Computed values

When ZnO (space group P63mc) (wurtzite structure, in shear on (0001) along [2-1-10], other stresses relaxed) is calculated with DFT (PBEsol), the shear component of the Cauchy stress at an imposed shear strain of 21% is 6.30 GPa, the shear component of the Cauchy stress at an imposed shear strain of 24.5% is 6.75 GPa, the shear component of the Cauchy stress at an imposed shear strain of 26.7% is 6.82 GPa, the shear component of the Cauchy stress at an imposed shear strain of 28% is 6.81 GPa, the shear component of the Cauchy stress at an imposed shear strain of 29.8% is 6.66 GPa and the shear component of the Cauchy stress at an imposed shear strain of 31.5% is 6.33 GPa.

We ran ωB97M-V//r2SCAN+rVV10 on MoO2Cl2 adsorbed on a full inhibitor layer of acetic acid (bound by AcOH + OH* → C2H3O2* + H2O; 3.9 per nm²), less one molecule per cell, on amorphous Ta2O5 with 4.7×10¹⁴ OH/cm² (1.27 nm² cell) (remark: not checked against measurements; one patch of a glass that a learned potential made; the slab has a lower form) and found that its adsorption energy for molecular (undissociated) adsorption, negative if favorable is -1.81 eV.

When a free-standing 1.21 nm diameter [100] nanowire of NiSi2 (space group Fm-3m) (48 atoms per repeat, as Ni16Si32) is calculated with r2SCAN meta-GGA, the average bond length change upon relaxation from the ideal cut is -0.9 % and the maximum wire width measured from nucleus to nucleus is 10.8 Å.

When a Ga atom (bonded to 4 O; 3.09 Å from the defect) at an O vacancy (charge +2; the missing O was bonded to 1 In and 2 Zn; nearest metals Zn at 2.2 Å, In at 2.4 Å, Zn at 3.0 Å, Ga at 3.1 Å and Ga at 3.2 Å) in amorphous InGaZnO4 of low density (5.24 g/cm³) is calculated with HSE06 on r2SCAN geometries (remark: such values missed their lab check; a learned potential made the glass), the ⁷¹Ga quadrupolar coupling constant C_Q is 17.1 MHz.

When complex of Nb_Mo and a nearby H adatom in unsupported monolayer 2H-MoTe2 is calculated with HSE06 hybrid DFT (remark: the same atoms are lower as another defect; such sites, shapes and spins missed their lab check), the nearest-neighbor Nb–H distance in charge state 0 is 1.83 Å, the Bader charge on Nb (q = 0) is 1.18 e, the nearest-neighbor H–Nb distance in charge state 0 is 1.83 Å, the Bader charge on H (q = 0) is -0.24 e, the nearest-neighbor Nb–Te distance in charge state -1 is 2.73 Å and the Bader charge on Nb (q = -1) is 1.18 e.

When tricarbonyl(trimethylenemethane)ruthenium adsorbed on a full inhibitor layer of acetylacetone (enol) (bound by Hacac + OH* → C5H7O2* + H2O; 3.6 per nm²), less one molecule per cell, on amorphous Al2O3 with 7.2×10¹⁴ OH/cm² (1.11 nm² cell) is calculated with ωB97M-V//r2SCAN+rVV10 (remark: not checked against measurements; one patch of a glass that a learned potential made; the slab has a lower form), the adsorption energy for molecular (undissociated) adsorption, negative if favorable is -0.52 eV.

We ran LC-ωPBE-D3(BJ)/SMD//B3LYP-D4 on the cleavage of the Ti–O bond by H2O2 (O–O bond retained) in water for the Ti(OH)2F-OTi(OH)3 cluster model of TiO2 (3 further explicit waters, etchant at 1 mol/L, a path on which the metal first binds the new group) (remark: this method missed its lab check; includes the metal's uptake of water; the metal may hold too few waters; forms with a further bridge, which can be much lower, were left out) and found that its G(TS4) − G(separated reactants) for H transfer at 25 °C is -8.5 kJ/mol, its Gibbs energy of the fourth intermediate relative to the separated reactants (with the bond whole and a new group other than water on the metal, 25 °C) is -31.6 kJ/mol, its free energy of TS5 (Ti-O bond breaking) at 25 °C with respect to the separated reactants is -2.6 kJ/mol and its ΔG(separated reactants → product complex) at 25 °C is -13.1 kJ/mol.

We ran rev-vdW-DF2 on AlF3 on unpassivated, bare Cu(111) (coverage 1.14 per nm², intact) and found that its shortest bond from adsorbate Al to surface Cu is 2.60 Å.

When an O atom (bonded to 2 In, 1 Ga and 1 Zn; 3.29 Å from the defect) at an O vacancy (charge 0; the missing O was bonded to 2 In and 2 Ga; nearest metals In at 1.9 Å, Ga at 2.2 Å, In at 2.3 Å, Ga at 2.4 Å and In at 2.9 Å) in amorphous 3:2:1 indium-gallium-zinc oxide is calculated with r2SCAN meta-GGA (remark: not checked against measurements; a learned potential made the glass; with the core hole its sign may differ), the O 1s binding energy shift without final-state effects, relative to the O average in the defect-free film is 0.35 eV and the initial-state oxygen 1s core-electron binding energy minus that of the same atom without the defect is -0.04 eV.

We ran harmonic transition-state theory on optB88-vdW//rev-vdW-DF2 on the elementary step Co(CH2CHCH2)* + H* → Co* + CH3CHCH2* on CoSi2(111) with Si termination (remark: the same calculation in rev-vdW-DF2 missed its lab check on barriers; the saddle is only one stage's, and another may be higher; DFT didn't follow the whole path) and found that its common logarithm of the rate constant of the forward reaction in s⁻¹ per site, at 200 °C and unit coverages is -1.6, its common logarithm of the rate constant of the forward reaction in s⁻¹ per site, at 300 °C and unit coverages is 0.8, its common logarithm of the rate constant of the forward reaction in s⁻¹ per site, at 400 °C and unit coverages is 2.5 and its log10(k_rev/s⁻¹) at 300 °C, per site at unit coverages is 7.6.

When an O atom (bonded to C and Si, and to Ti of the surface) of intact adsorbed SiMe3(OMe) on pristine TiN(100) (coverage 0.86 per nm²) is calculated with RPBE ΔSCF on r2SCAN+rVV10 geometries (remark: not checked against measurements; the hole is probably overscreened in this small cell), the core-level O 1s binding-energy shift (relative to O bonded to C and Si in gaseous SiMe3(OMe), after adding the adsorbate-free surface's work function) is -0.95 eV.

When SiCl3F(a) → SiCl2F(a) + Cl(a) on CoSi(100)-Co/Si is calculated with harmonic transition-state theory on RPBE//rev-vdW-DF2 (remark: DFT didn't follow the whole path; the reactant is unbound in this method, so this means little), the lg(k_fwd/s⁻¹) at 200 °C is 6.3, the lg(k_fwd/s⁻¹) at 300 °C is 7.3 and the lg(k_fwd/s⁻¹) at 400 °C is 8.0.